Computed values

SnO2:F (P42/mnm, 1.56% of O sites, [F] = 8.6×10²⁰ cm⁻³), neutral dopants arranged periodically, fixed undoped r2SCAN cell, without spin-orbit interaction by HSE06 on r2SCAN geometries (remark: not checked against measurements) → EF relative to the CB edge (undoped host, rigid bands, equal number of added electrons) 1.130 eV, rigid-band DOS at EF of the host at the same n-type carrier concentration 1.4e+21 per eV per cm³